Computed values

Q: What does DFT-PBEsol give for Y4Hf3Ge3O18 (space group #8) (remark: doubtful)?
A: The hole mass (harmonic mean over directions) is 1.511 m_e.

Q: What does DFT-r2SCAN give for NbZnCd2In3 (space group #12)?
A: The calculated band gap is 0.00 eV.

Task: estimate the DFT-HSE06 result for cobalt niobate (space group #12).
Answer: calculated band gap 4.15 eV

Q: What does HSE12s give for CsCuBr2 (space group #129)?
A: The calculated smallest direct gap is 3.584 eV and the hole mass (harmonic mean over directions) is 0.968 m_e.

Task: estimate the DFT-r2SCAN result for MnAgCuAl (space group F-43m).
Answer: magnetic moment 0.98 μB per atom

Q: What does MS-B86bl give for SrPdCuAsSb (space group P4/nmm) (remark: doubtful)?
A: The density of states within about 0.2 eV of the Fermi level is 0.373 states/eV per atom.

Q: What does PET-OMat-S (machine-learned potential) give for CeRu2CP (space group #63) (+2.25% equibiaxial strain in (001))?
A: The volume is 15.5 Å³ per atom.

Task: estimate the rev-vdW-DF2 result for Sr3Ta2ZrO9 (space group #164).
Answer: volume 13.6 Å³ per atom

Q: What does DFT-HSE06 give for Rb3CrO4 (space group #121) (using the K3CrO4 cell parameters)?
A: The magnetic moment is 0.12 μB per atom.

Task: estimate the DFT (LDA) result for CoPt6Ni (space group #123).
Answer: magnetic moment 0.46 μB per atom

Q: What does DFT-PBEsol give for PbZn2O3 (space group #71) (under 5 GPa)?
A: The hole mass (harmonic mean over directions) is 0.820 m_e.

Task: estimate the MACE-MPA-0+D3(BJ) (machine-learned potential) result for LiFeO3 (space group #148) (remark: without LO-TO splitting).
Answer: highest zone-center phonon 469 cm⁻¹

Q: What does DFT (LDA) give for AuIn2 (space group Fm-3m)?
A: The calculated band gap is 0.00 eV.
In the lab, it shows a band gap of 0 eV (a metal, no gap).

Task: estimate the HISS result for UCo5Si3 (space group #123) (+0.75% equibiaxial strain in (001)).
Answer: magnetic moment 0.98 μB per atom

Q: What does DFT-HSE06 give for Ca2IrNi3P4 (space group #115) (under 16 GPa)?
A: The density of states within about 0.2 eV of the Fermi level is 0.295 states/eV per atom.

Task: estimate the DFT-PBEsol result for Al3B4N7 (space group R3m).
Answer: volume 7.8 Å³ per atom